DFT results

[PBEsol] CGe₂La₂Ru₂ in C2/m, B on the C site, 1 in 4: substitution energy E_sub = -0.13 eV
[HSE06] Mn₂O₈SnSr₂ in C2/m, (110) face, 10.4 Å film: ionization energy = 5.88 eV
[HSE06] AlTi₅Zn₄ in P4/mmm, (101) face, 8.3 Å film: WF = 4.03 eV
[PBEsol] In₂Mg₄N in I4₁/amd, (110) face, 6.2 Å film: electronic DOS in a window of about ±0.2 eV centered on the Fermi energy = 0.493 states/eV per atom
[HSE06] Cu₄PtTa in F-43m: electronic DOS in a window of about ±0.4 eV centered on the Fermi energy = 0.338 states/eV per atom
[AM05] S₃SnTeZr, Bi on the S site (site 1 of 3) in a sheet, 1 in 18 (remark: doubtful): WF = 5.03 eV
[PBEsol] Ba₃FeNb₂O₉ in P-3m1: v_L (polycrystal) = 6.310 km/s, transverse acoustic velocity v_T in polycrystalline form = 3.496 km/s, Debye temperature (elastic) = 488.6 K
[r²SCAN+rVV10] ZrCd in P4/nmm: cell volume per atom = 21.5 Å^3/atom
[HSEsol] Au₂Sn in I4/mmm, (101) face, 17.0 Å film (remark: doubtful: it includes the strain energy of another functional's geometry): E_surf = 0.82 J m-2
[r2SCAN] AlFeMnMo in F-43m: lowest zone-centre optic mode frequency (negative when imaginary) = 203.3 cm^-1
[r2SCAN] InMgPd₁₄ in P4/mmm: a-axis length = 5.546 Å, c = 7.928 Å
[HSE06] BiGaSe₃ in P2₁/m, (001) face, 20.0 Å film: average nearest-neighbour interatomic distance = 2.534 Å, film thickness measured between the outermost atomic centers = 18.28 Å, min. internuclear distance = 2.331 Å
[HSE06] BiIrTe in P2₁3: E_f = -0.42 eV per atom
[HSE06] MgCd4HgS6 in Cm, neutral Hg-on-Cd antisite (site 2 of 4), 36-atom cell, from the pure elements: ΔE_f = 1.09 eV
[LDA] selenium(IV) oxide (SeO₂) in Pmc2₁: computed largest spacing between adjacent energy levels near the Fermi level = 3.316 eV, computed gap between the highest occupied and lowest unoccupied levels = 3.316 eV
[MS-B86bl] Bi₄Ga₃SiSn₄ in Cm (remark: doubtful: it includes the strain energy of another functional's geometry): E_f = 0.14 eV per atom
[PBEsol+D3(BJ)] AgCl₅FTe in I4mm (remark: doubtful: it includes the strain energy of another functional's geometry): ΔH_mix relative to AgTeF₆ (Fm-3m) and AgTeCl₆ (Fm-3m) = 5.431 meV per atom
[HSE06] AlO₆Sc₃ in R-3, S on the O site (site 2 of 2), 1 in 24: a-axis length = 8.721 Å, c = 10.27 Å, average of the 4 shortest interatomic distances from the doping site = 2.414 Å, relative change in volume per atom = 2.544 %
[HSE06] Cl₆Cs₂NaTi in Fm-3m, (110) face, 14.6 Å film: E_vac − E_CBM = 3.65 eV
[PET-OMat-S (machine-learned potential)] CGe₂Si₁₃ in Cm, As on the Si site (site 13 of 13), 1 in 39: substitution energy E_sub = 0.13 eV
[r2SCAN] As₂S₂Se₂Sr in P1: computed E_g = 1.42 eV
[r2SCAN] Hg₅Se₂Te₃ in I-4m2, (100) face, 4.5 Å film: ionization energy = 5.29 eV
[r2SCAN] Fe₃RuTi₄ in P4/mmm, (110) face, 10.4 Å film: electronic DOS in a window of about ±0.2 eV centered on the Fermi energy = 0.660 states/eV per atom
[PBEsol] Ti₂V₂W₃ in R-3m: cell volume per atom = 14.9 Å^3/atom